| Formula | Symmetry | Theory | Atomic volume [Å^3/atom] |
|---|---|---|---|
| F8O2SbTc | P2_1/c | r2SCAN+rVV10 | 14 |
| Y2SiO4Se | Pbcm | DFT (r2SCAN) | 14 |